TaN (space group P-62m), dissolved Cr, rich limits set by the pure elements or spontaneous vacancies, ignoring other compounds by optB86b-vdW on r2SCAN geometries (remark: the same calculation in r2SCAN missed its lab check; may not be converged with the cell's size; this route is in doubt) => equilibrium activation energy of diffusion by Ta vacancies, from its most stable site (Ta-rich) 7.10 eV, equilibrium activation energy of diffusion by Ta vacancies, from its most stable site (N-rich) 4.42 eV